| compound | space group | case | functional | result | measured |
|---|---|---|---|---|---|
| B2 TiNi | Pm-3m | - | r²SCAN | K0 175 GPa | bulk modulus 140 GPa (B2) |
| Y2Zr2O7 | P1 | - | the RPA on formation and cohesion (on r2SCAN's orbitals) | RPA cohesive energy 7.22 eV/atom | - |
| SnP2S7 | C2 | - | r2SCAN+rVV10 | volume 26.3 Å³ per atom | - |
| HfNbMn4 | P6_3mc | double counting: fixed, bands: r2scan, kelvin: 600 | r2SCAN+DMFT at 600 K with a fixed double counting | magnetic-ion contribution to the states at the poorer edge of the DMFT gap (0 if there is no gap or a wide band sets it) 0.00 % | - |
| LaZrO2 | P-3m1 | - | r²SCAN | net spin moment 0.00 μB/atom | - |
| SmPt3Al9 | R32 | - | PBEsol | ρ_calc 7.13 g/cc; energy above the lowest-energy combination of other phases 4 meV per atom; density of states at the Fermi energy 0.15 per eV per atom | - |
| CuSc3O5 | P-6m2 | - | r²SCAN | net spin moment 0.00 μB/atom | - |
| Cd3Ti5N4 | P6_3/mmc | plane: (0 0 1), along: 1 0 0 | r²SCAN | (001)[100] ideal shear strength 3.8 GPa; critical shear strain γc at peak stress 6 % | - |
| CoNi3Si4 | Pm | - | r²SCAN | K0 190 GPa | - |
| BaY2MnHPO2F2 | R3m | - | r²SCAN | ρ_calc 4.91 g/cc; energy above the lowest-energy combination of other phases 125 meV per atom; cohesion energy 5.45 eV/atom | - |
| CrSn3P4 | P-3 | - | r2SCAN+rVV10 | site magnetic moment (max.) 2.68 μ_B; saturation magnetic polarisation Js 0.18 T; magnitude of the spin polarization at the Fermi level 7 %; magnetic energy difference ΔE = E_other − EFM (lowest-energy other order) 6 meV per magnetic atom | - |
| Ti2FeSb3 | P6_3/mmc | - | r²SCAN | E_form -0.34 eV/atom | - |